First-principles data

Calculations on CdLaPd2 (space group R-3m) with GGA-PBEsol yield a reflectivity at 589 nm of 48.63 %, an index of refraction n for 589 nm light of 2.068, an optical constant k at λ = 589 nm of 2.587, an index of refraction n for 193 nm light of 1.157 and an optical constant k at λ = 193 nm of 1.941.
Calculations on WRh3 (space group P63/mmc, No. 194) with r²SCAN yield a reflectivity at 589 nm of 63.51 %, an optical constant k at λ = 589 nm of 4.203 and an index of refraction n for 193 nm light of 0.988.
With TASK, we obtain for Zr3Pt2Si4 (space group C2/m) a reflectivity at 589 nm of 51.62 %, an index of refraction n for 589 nm light of 3.429, an optical constant k at λ = 589 nm of 2.956, an index of refraction n for 193 nm light of 2.012 and an optical constant k at λ = 193 nm of 2.146.
Calculations on BaYPdNiO5 (space group P4mm, No. 99) with revTPSS yield a reflectivity at 589 nm of 40.10 %, an index of refraction n for 589 nm light of 1.923, an optical constant k at λ = 589 nm of 2.073, an index of refraction n for 193 nm light of 1.960 and an optical constant k at λ = 193 nm of 0.974.
With r²SCAN, we obtain for iron digermanide (FeGe2) (space group I4/mcm, No. 140) (+1.5% uniaxial strain along [001], other dimensions held) a reflectivity at 589 nm of 55.21 %, an index of refraction n for 589 nm light of 3.922, an optical constant k at λ = 589 nm of 3.286, an index of refraction n for 193 nm light of 1.216 and an optical constant k at λ = 193 nm of 2.981.
Calculations on Pd2AuSn (space group Pmmm, No. 47) with GGA-PBEsol yield a reflectivity at 589 nm of 58.91 %, an index of refraction n for 589 nm light of 2.796, an optical constant k at λ = 589 nm of 3.579 and an optical constant k at λ = 193 nm of 1.897.
Calculations on Ca2FeCuO4 (space group Cmmm, No. 65) with r²SCAN yield a reflectivity at 589 nm of 10.32 %, an index of refraction n for 589 nm light of 1.854, an optical constant k at λ = 589 nm of 0.352, an index of refraction n for 193 nm light of 1.723 and an optical constant k at λ = 193 nm of 0.724.
With HSE06+BSE, we obtain for MgZn5SiO8 (space group Immm, No. 71) (on the lattice of Zn5CdSiO8) a reflectivity at 589 nm of 11.71 % and an index of refraction n for 589 nm light of 2.041.